Task: estimate the r²SCAN result for a La2AgSn2(20-1) slab (C2/m) (outermost layer La, subsurface Sn, La and Sn).
Answer: surface energy σ 0.64 J/m²

Task: estimate the r²SCAN result for a TiIrSi(001) slab (Pnma) (outermost layer Ti, subsurface Si).
Answer: surface energy σ 2.66 J/m²